First-principles data

formula	case	method	remark	mean separation of the defect's oxygen atom from 4 neighbouring indium atoms [Å]
zinc-blende InP	oxygen-for-phosphorus substitution (OP), q = 0, point group Td	RPBE at r²SCAN's lattice	may depend on the cell's size and k-points	2.329